Compound & Case & Method & Remark & Result \\
\hline
reaction Ir(hfac)(CO)2* → Ir(CO)2* + hfac* on Ir(211) precovered with 7.7 O per nm² & 1.82 nm² cell, hfac: hexafluoroacetylacetonate & harmonic transition-state theory on rev-vdW-DF2 & this method missed its lab check on clean surfaces' barriers; may be too fast, as any rise to the separated fragments isn't counted & log10 of the forward rate constant in s⁻¹ (200 °C) 3.3; log10 of the forward rate constant in s⁻¹ (300 °C) 5.1; log10 of the forward rate constant in s⁻¹ (400 °C) 6.4; log10 of the reaction probability per collision from the gas (300 °C, if the layer doesn't block it) -1.9 \\
RhCl(CO)2* + Si* → Rh(CO)2* + SiCl* on Rh(211) predosed to 3.7 Si per nm² & A = 1.07 nm² & harmonic transition-state theory on r2SCAN+rVV10//rev-vdW-DF2 & the same calculation in rev-vdW-DF2 missed its lab check on clean surfaces' barriers; a bond is so stretched that an adsorbate may be little more than its pieces; a ligand is bound by another atom than usual; an adsorbed state may be short-lived; it may split as it lands; the slab's lower magnetic state isn't used; may be too fast, as any rise to the separated fragments isn't counted & log10 of the forward rate constant in s⁻¹ (200 °C, per site at unit coverages) 2.7; log10 of the forward rate constant in s⁻¹ (300 °C, per site at unit coverages) 4.5; log10 of the forward rate constant in s⁻¹ (400 °C, per site at unit coverages) 5.7 \\
step HCOOH* → HCO* + OH* on the (10-15) surface of ruthenium precovered with 1.8 (Cp) per nm² & A = 1.69 nm² & harmonic transition-state theory on optB88-vdW//rev-vdW-DF2 & the same calculation in rev-vdW-DF2 missed its lab check on clean surfaces' barriers & log10 of the forward rate constant in s⁻¹ (200 °C) 9.5; log10 of the forward rate constant in s⁻¹ (300 °C) 10.2; log10 of the forward rate constant in s⁻¹ (400 °C) 10.6; log10 of the backward rate constant in s⁻¹ (300 °C, per site at unit coverages) 0.5 \\
MoOCl4* → MoCl4* + O* on Mo(321) precovered with 16.2 B/nm² & A = 1.11 nm² & harmonic transition-state theory on rev-vdW-DF2 & this method missed its lab check on clean surfaces' barriers; it may split as it lands; the search may have missed a lower arrangement of the layer; the barrier may be far too high, as the top wasn't joined to the reactant; no saddle, as the path falls straight to the products; may be too fast, as any rise to the separated fragments isn't counted & log10 of the forward rate constant in s⁻¹ (200 °C) 6.5; log10 of the forward rate constant in s⁻¹ (300 °C) 7.5; log10 of the forward rate constant in s⁻¹ (400 °C) 8.2 \\